DFT results

We ran DD-RSH-CAM on a Zr dopant on a Ti site in rhombohedral BaTiO3 (remark: this charge state isn't settled) and found that its distance from the Zr atom to its nearest neighbour, O (charge +2) is 1.96 Å, its displacement of the Zr atom from the lattice site (charge +2) is 0.35 Å, its distance from the Zr atom to its nearest neighbour, O (charge +1) is 2.03 Å, its displacement of the Zr atom from the lattice site (charge +1) is 0.19 Å, its distance from the Zr atom to its nearest neighbour, O (charge 0) is 2.04 Å and its displacement of the Zr atom from the lattice site (charge 0) is 0.18 Å.